Computed values

At the rev-vdW-DF2 level, solid Cr(tBu-dad)2 (molecular crystal, space group P-1, Z = 4 in the primitive cell) shows an average chromium–nitrogen bond length of 1.916 Å, an average chromium–carbon bond length of 2.337 Å, a closest intermolecular H···H contact of 2.16 Å, a closest intermolecular C···C contact of 3.30 Å and a closest intermolecular C···H contact of 2.76 Å.